Calculated properties

formula; symmetry; case; method; result
MoVC2; P63/mmc; -; GGA-PBEsol; "lowest optical phonon at the zone centre (negative if imaginary) 147.2 cm⁻¹; resistivity from phonons at 300 K (in the basal plane) 36.52 μΩ cm; resistivity from phonons at 300 K (along c) 53.95 μΩ cm; electron-phonon coupling constant λ 0.790; electrons' mean free path at 300 K 2.221 nm"
Ga2In2N3Sb; R3m; at 8 GPa; PET-OMat-S (machine-learned potential); lowest optical phonon at the zone centre (negative if imaginary) 33.24 cm⁻¹
CsNbTeO6; P312; -; r²SCAN; "lowest optical phonon at the zone centre (negative if imaginary) 51.29 cm⁻¹; mean electronic relative permittivity 3.271; long-wavelength refractive index (mean over directions) 1.808; birefringence (extraordinary less ordinary index) -0.331"
GeN2OSi; P1; +0.75% biaxial strain in the (001) plane; HSE; lowest optical phonon at the zone centre (negative if imaginary) 151.9 cm⁻¹
SeZr; P4/nmm; on the lattice of ZrS; r²SCAN; lowest optical phonon at the zone centre (negative if imaginary) -51.45 cm⁻¹
CaFH3K2; Immm; +0.5% biaxial strain in the (001) plane; r²SCAN; lowest optical phonon at the zone centre (negative if imaginary) 69.53 cm⁻¹
CaCu2Zr; P4/mmm; -; SevenNet-l3i5 (machine-learned potential); lowest optical phonon at the zone centre (negative if imaginary) 109.4 cm⁻¹
ordered CdS0.4Se0.4Te0.2; I-4m2; -; PET-OMat-S (machine-learned potential); "lowest optical phonon at the zone centre (negative if imaginary) 31.48 cm⁻¹; mean lattice thermal conductivity at 300 K 4.327 W/(m K); lattice thermal conductivity across the c axis at 300 K 4.950 W/(m K); mean lattice thermal conductivity at 300 K with a single isotope of each element 4.381 W/(m K)"
ordered In0.2Al0.8P0.2Sb0.8; R3m; -; r²SCAN; lowest optical phonon at the zone centre (negative if imaginary) 32.85 cm⁻¹
HfSn2Se6; R-3; at 2 GPa; r2SCAN+D3(BJ); lowest optical phonon at the zone centre (negative if imaginary) 32.62 cm⁻¹
V3Zn; P4/mmm; -; HSE; lowest optical phonon at the zone centre (negative if imaginary) 156.9 cm⁻¹
Ga4LuN5; I4/m; -; PET-OMAD-S+D3(BJ) (machine-learned potential); lowest optical phonon at the zone centre (negative if imaginary) -118.0 cm⁻¹
A15 SnV3; Pm-3n; +1% biaxial strain in the (001) plane; HSE; lowest optical phonon at the zone centre (negative if imaginary) 86.30 cm⁻¹
RbSe2Ta; P-6m2; -; GGA-PBEsol; lowest optical phonon at the zone centre (negative if imaginary) 73.85 cm⁻¹
NiF3; Pm-3m; on the lattice of TiF3; SevenNet-l3i5 (machine-learned potential); lowest optical phonon at the zone centre (negative if imaginary) 148.5 cm⁻¹
BiH2Sr2; I4/mmm; -; GGA-PBEsol; lowest optical phonon at the zone centre (negative if imaginary) 78.24 cm⁻¹